formula & system & functional & remark & result \\
\hline
glassy Al$_{0.5}$N$_{0.5}$ & $\mathrm{Cl_{N}}$ defect, avg. over sites & HSE06 & this method failed its lab check in oxides; a learned potential made the glass; only 1 of 6 sites gave a value & Hubbard correlation energy U_eff of the center with charge +1 -0.49 eV \\
glassy La$_{0.4}$O$_{0.6}$ & $\mathrm{Ni_{La}}$ defect, avg. over sites & HSE06 & this method failed its lab check; a learned potential made the glass & Hubbard correlation energy U_eff of the center with charge -1 1.91 eV \\
glassy Si$_{0.3333}$O$_{0.6667}$ & $\mathrm{Ta_{Si}}$ defect, avg. over sites & HSE06 & this method failed its lab check; a learned potential made the glass; HSE06 spreads holes too much in silica & Hubbard correlation energy U_eff of the center with charge 0 1.42 eV \\
amorphous Si2N2O & Mn on Si's site, mean over sites & HSE06 & this method failed its lab check in oxides; a learned potential made the glass; only 3 of 6 sites gave a value & Hubbard correlation energy U_eff of the center with charge 0 1.37 eV \\
glassy Si–N (42.9 at.% Si and 57.1 at.% N) & $\mathrm{I_{N}}$ defect, avg. over sites & HSE06 & this method failed its lab check in oxides; a learned potential made the glass; only 2 of 6 sites gave a value & Hubbard correlation energy U_eff of the center with charge +1 -1.25 eV \\
glassy Zr$_{0.3333}$O$_{0.6667}$ & $\mathrm{Cu_{i}}$ defect, avg. over sites & HSE06 & this method failed its lab check; a learned potential made the glass & Hubbard correlation energy U_eff of the center with charge +2 1.45 eV; Hubbard correlation energy U_eff of the center with charge +1 2.43 eV; Hubbard correlation energy U_eff of the center with charge 0 -0.48 eV \\
glassy In$_{0.1429}$Ga$_{0.1429}$Zn$_{0.1429}$O$_{0.5714}$ & $\mathrm{Cl_{i}}$ defect, avg. over sites & HSE06 & this method failed its lab check; a learned potential made the glass & Hubbard correlation energy U_eff of the center with charge 0 -0.68 eV \\
amorphous TiO2 & Cr on Ti's site, mean over sites & HSE06 & this method failed its lab check; a learned potential made the glass & Hubbard correlation energy U_eff of the center with charge +1 0.45 eV; Hubbard correlation energy U_eff of the center with charge 0 0.30 eV \\